DFT results

LDA gives Cu$_{3}$Au$_{3}$InSn [Pmm2] an average volume per atom of 16.7 A^3/atom. MACE-MPA-0 (machine-learned potential) gives Ge$_{2}$Ga$_{2}$Te$_{5}$ [P-3m1] (remark: doubtful: it includes the strain energy of another functional's geometry) an enthalpy of formation of -0.17 eV atom⁻¹. GGA-PBEsol gives ordered InP$_{0.875}$As$_{0.125}$ [R3] (uniaxial strain ∥ [0001]: -1.2%) an average volume per atom of 23.1 A^3/atom. r²SCAN gives Rb2InFeO4 [P21/m] a magnetic moment of 0.00 μB/atom.